Potassium on the silicon site (KSi) in α-Si3N4 (at the 6c position, 4 × N at ⟨d⟩ = 1.74 Å) was studied in HSE06 (remark: the host's gap may be too narrow), where its (-1/0) thermodynamic transition level above the valence band edge equals 1.20 eV, its (-1/0) thermodynamic transition level below the conduction band edge equals 4.93 eV, its (-3/-1) thermodynamic transition level above the valence band edge equals 3.35 eV and its (-3/-1) thermodynamic transition level below the conduction band edge equals 2.78 eV.
the reaction AlH2(CH3CH(CH3)O)* → AlH(CH3CH(CH3)O)* + H* on Al-terminated γ-TiAl(110) was studied in harmonic transition-state theory on rev-vdW-DF2 (remark: this method missed its lab check on barriers; the saddle has no imaginary mode on a rigid slab), where its log10 of the forward rate coefficient in s⁻¹ at 200 °C equals 12.7, its log10 of the forward rate coefficient in s⁻¹ at 300 °C equals 12.7, its log10 of the forward rate coefficient in s⁻¹ at 400 °C equals 12.7, its 300 °C reverse rate constant per site at unit coverages, log10(k/s⁻¹) equals 8.3 and its log10 of the reactive sticking coefficient at 300 °C equals 0.0.